Calculated properties

[r²SCAN] Sc3MnGa2 [Cmmm]: electronic density of states at the Fermi level N(E_F) = 0.72 per eV per atom